First-principles data

[r2SCAN ΔSCF on r2SCAN+rVV10 geometries] hydroxylated monoclinic HfO2(-111) surface (2.3 terminal OH/nm², 2.3 bridging OH/nm²), surface O atom (bonded to 2 Hf, and to C of the adsorbate; 0.6 Å below the adsorbate-free surface's top heavy atom) beside intact adsorbed CoCp(CO)2, surface coverage 0.76 nm⁻² (remark: its lab check passed, but had no case like this; a bond of the surface opens; less sure, as electrons probably drifted into a level that the hole pulls down): core-level O 1s binding energy (from the vacuum level of the adsorbate-free surface, calibrated to one measured line) = 536.68 eV, core-level O 1s binding-energy shift (relative to the substrate's own line) = 1.48 eV, final-state (screening) part of the O 1s shift (relative to the substrate's own line) = 0.37 eV